formula  space group  theory  remark  formation enthalpy [eV per atom]
B8P2As2BiSb3  Pm  DFT (PBEsol)  -  0.26
AgIn2SbTe2  Cmc2_1  DFT-LDA  doubtful: it includes the strain energy of another functional's geometry  -0.08
Ir4Rh  R-3m  PET-OMat-S (machine-learned potential)  -  -0.01
BaP3  C2/m  mBEEF  -  -0.80
CoRu3Ag6Cu6  Pm  DFT (r2SCAN)  doubtful  0.28
Sc6IrRh3Cu2  Cm  DFT (r2SCAN)  -  -0.82
Mg2Cd4Se3S2Te  Cm  hybrid DFT (HSE06)  -  -0.92
AlInGa4Te3S3  Cm  SCAN+rVV10  -  -0.55
Ti2WCo3Ge3  Amm2  DFT (PBEsol)  -  -0.47
Hf4Ru3Ir  I4/mmm  DFT (PBEsol)  -  -0.78
Sc2PBi  R3m  MS0  doubtful: it includes the strain energy of another functional's geometry  -1.09
SnGe5  Cmc2_1  DFT (PBEsol)  -  0.03
Ga6P5Sb  Cm  hybrid DFT (HSE06)  -  -0.30
Au8Ge  I4/mmm  PET-OMat-S (machine-learned potential)  -  0.02
RbBi2Br7  P-1  vdW-DF3-opt1  doubtful: it includes the strain energy of another functional's geometry  -1.23
Sc4InAl  P-6m2  DFT-LDA  doubtful: it includes the strain energy of another functional's geometry  -0.41
AlPS4  C2/m  r²SCAN+D3(BJ)  -  -0.76
LiAuHg4In2S8  Pm  PBEsol+D3(BJ)  doubtful: it includes the strain energy of another functional's geometry  -0.50
Be4FeSi  F-43m  DFT (r2SCAN)  -  -0.16
PdAu7  Fm-3m  hybrid DFT (HSE06)  -  -0.06
Cu4Ge  P4/nbm  rMS-RPBEl  doubtful: it includes the strain energy of another functional's geometry  0.13
SrCaPt6Ga4  P6/mmm  DFT (r2SCAN)  -  -0.95
Ba2MgH6  P-3m1  WC  doubtful: it includes the strain energy of another functional's geometry  -0.62
InAlSe3  R3m  PET-OMAD-S+D3(BJ) (machine-learned potential)  -  -0.59